Computed values

PbCdCu2S2Se2 (C2, monoclinic), +1.2% [010]/[100] shear strain by DFT-LDA -> N(E) within ~0.2 eV of E_F 0.273 states/eV per atom
Au3MgB (Amm2, orthorhombic), lattice fixed to that of MgRh3B by DFT (PBEsol) -> N(E) within ~0.2 eV of E_F 0.443 states/eV per atom, orientationally averaged unscreened plasma frequency 6.668 eV, product of resistivity and electron mean free path, averaged over directions 8.910 10⁻¹⁶ Ω m²
TaHfSi2C4 (P3m1, trigonal) by r²SCAN+SOC -> N(E) within ~0.2 eV of E_F 0.243 states/eV per atom
Ni2InCa2 (Immm, orthorhombic) by vdW-DF-cx -> N(E) within ~0.2 eV of E_F 0.718 states/eV per atom
GaZn2Ca3 (P4/mmm, tetragonal), (100) biaxial strain, ε_∥ = +1%, ε_⊥ = 0 by r2SCAN meta-GGA -> N(E) within ~0.2 eV of E_F 0.496 states/eV per atom, strain energy per atom 1.284 meV per atom, mean in-plane stress (negative in compression) 0.873 GPa
LaPd2GeSi (I4mm), on the lattice of LaCu2GeSi by r2SCAN meta-GGA -> N(E) within ~0.2 eV of E_F 0.512 states/eV per atom
Ta2W2Mo (C2/m) by vdW-DF-C09 -> N(E) within ~0.2 eV of E_F 0.488 states/eV per atom
InZr4N2S (P-6m2, hexagonal), lattice fixed to that of Zr4InC2S by HSE06 hybrid DFT -> N(E) within ~0.2 eV of E_F 0.362 states/eV per atom
Ti4CuZn (P4/mmm) by LAK -> N(E) within ~0.2 eV of E_F 0.672 states/eV per atom
RuCoNbSi2 (I-4m2, tetragonal), lattice fixed to that of NbCoNiSi2 by WC -> N(E) within ~0.2 eV of E_F 0.656 states/eV per atom
Nb4SiGeC2 (P-6m2, hexagonal) by rSCAN -> N(E) within ~0.2 eV of E_F 0.344 states/eV per atom
Cr2Ni (Fd-3m) by AM05 -> N(E) within ~0.2 eV of E_F 0.982 states/eV per atom